Simulation summary

baddeleyite (zirconia), substitutional In on the Zr site (In_Zr), charge 0, spin 1/2, about C1 symmetry, nucleus: Zr with 7 O at 2.09 to 2.20 Å, 2.09 Å from the atom with the most spin by DFT-HSE06 (remark: a lower, rearranged state exists) -> quadrupolar coupling constant of ⁹¹Zr -35.3 MHz, quadrupolar asymmetry parameter ηQ 0.47, net spin within the atom's Voronoi cell -0.019 electrons, s-projected spin magnetization within the atom's PAW sphere -0.003 electrons, PAW-sphere p spin population of the atom -0.001 electrons, integrated d spin density inside the atomic PAW sphere -0.015 electrons